WC predicts that the (100) surface plane of BaAg₂In₂ [P4/nmm, no. 129] (film thickness 9.5 Å) has a density of states N(E) averaged over approximately EF ± 0.2 eV of 0.733 states/eV per atom.